Calculated properties

With PBEsol+DMFT, we obtain for TaCuRhZn (space group I-4m2, No. 119) a largest long-lived d-shell local moment in the paramagnetic state of 0.091 μ_B, a largest unscreened (instantaneous) d-shell local moment of 1.193 μ_B and a m*/m_band of 1.034.

Calculations on Cd2CuZnO4 (space group P-42m, No. 111) with PBEsol+DMFT yield a largest long-lived d-shell local moment in the paramagnetic state of 0.953 μ_B and a largest unscreened (instantaneous) d-shell local moment of 0.985 μ_B.

Calculations on Sc4FeRu3 (space group Im-3m, No. 229) with PBEsol+DMFT yield a largest long-lived d-shell local moment in the paramagnetic state of 1.435 μ_B, a largest unscreened (instantaneous) d-shell local moment of 2.091 μ_B and a m*/m_band of 1.910.

With PBEsol+DMFT, we obtain for WC-type NbN (space group P-6m2) (+3.6% shear strain between [11-20] and [0001]) a largest long-lived d-shell local moment in the paramagnetic state of 0.044 μ_B, a largest unscreened (instantaneous) d-shell local moment of 1.568 μ_B and a m*/m_band of 1.079.

Calculations on Ti5Co (space group P4/mmm, No. 123) with PBEsol+DMFT yield a largest long-lived d-shell local moment in the paramagnetic state of 0.320 μ_B, a largest unscreened (instantaneous) d-shell local moment of 1.705 μ_B and a m*/m_band of 1.302.

Calculations on W3NbC2N2 (space group Pmm2, No. 25) with PBEsol+DMFT yield a largest long-lived d-shell local moment in the paramagnetic state of 0.000 μ_B, a largest unscreened (instantaneous) d-shell local moment of 1.635 μ_B and a m*/m_band of 1.010.

Calculations on LaCoAl5 (space group P4/mmm) (at 6 GPa) with PBEsol+DMFT yield a largest long-lived d-shell local moment in the paramagnetic state of 0.070 μ_B, a largest unscreened (instantaneous) d-shell local moment of 1.328 μ_B and a m*/m_band of 1.088.

With PBEsol+DMFT, we obtain for FeP2 (space group Immm) a largest long-lived d-shell local moment in the paramagnetic state of 0.011 μ_B, a largest unscreened (instantaneous) d-shell local moment of 1.551 μ_B and a m*/m_band of 1.107.